DFT results

| compound | symmetry | system | theory | result |
|---|---|---|---|---|
| antifluorite lithium telluride | No. 225 | +0.75% [001] uniaxial strain | rSCAN | wavenumber of the lowest-lying optical phonon at the Brillouin zone centre (negative if imaginary) 245.7 cm⁻¹ |
| HfTaN2 | No. 187 | - | PET-OMat-S (machine-learned potential) | wavenumber of the lowest-lying optical phonon at the Brillouin zone centre (negative if imaginary) 121.0 cm⁻¹ |
| GaAl2AsSb2 | No. 156 | - | PBE | wavenumber of the lowest-lying optical phonon at the Brillouin zone centre (negative if imaginary) 44.21 cm⁻¹ |
| TaMoN2 | No. 123 | - | PET-OMat-S (machine-learned potential) | wavenumber of the lowest-lying optical phonon at the Brillouin zone centre (negative if imaginary) -327.2 cm⁻¹ |
| ordered W0.5Mo0.5S2 | - | atomically thin sheet, uniaxial Δa/a_0 = +1.6%, with a the shortest lattice vector | PBEsol | wavenumber of the lowest-lying optical phonon at the Brillouin zone centre (negative if imaginary) 144.0 cm⁻¹ |
| ordered PbZr0.5Hf0.5Se3 | No. 8 | - | PBEsol | wavenumber of the lowest-lying optical phonon at the Brillouin zone centre (negative if imaginary) 20.99 cm⁻¹ |
| strontium magnesium fluoride | No. 123 | - | PBE | wavenumber of the lowest-lying optical phonon at the Brillouin zone centre (negative if imaginary) -53.67 cm⁻¹; direction-averaged optical dielectric constant 2.218; static refractive index n(0) averaged over directions 1.489; double refraction (n_e − n_o) 0.017 |
| TiSiO4 | Cmmm | -2.25% uniaxial strain along [100], other dimensions held | PBE | wavenumber of the lowest-lying optical phonon at the Brillouin zone centre (negative if imaginary) 150.6 cm⁻¹ |
| Ba3SnTi2O9 | No. 123 | - | MACE-MPA-0 (machine-learned potential) | wavenumber of the lowest-lying optical phonon at the Brillouin zone centre (negative if imaginary) -259.5 cm⁻¹ |
| K2NaInAs2 | Ibam | - | PBE | wavenumber of the lowest-lying optical phonon at the Brillouin zone centre (negative if imaginary) 65.58 cm⁻¹ |
| Sc2AlN3 | No. 44 | - | PBEsol | wavenumber of the lowest-lying optical phonon at the Brillouin zone centre (negative if imaginary) 174.1 cm⁻¹; direction-averaged optical dielectric constant 6.256; static refractive index n(0) averaged over directions 2.501 |
| Al3As2Sb | No. 44 | - | PBE | wavenumber of the lowest-lying optical phonon at the Brillouin zone centre (negative if imaginary) 74.83 cm⁻¹ |